Compound, Space group, Theory, Formation energy per atom [eV per atom]
ordered Cd0.25Hg0.75Te, "Pmn2_1, no. 31", r2SCAN, -0.3
Rb2Sn2SbBi, P3m1, SevenNet-l3i5 (machine-learned potential), -0.3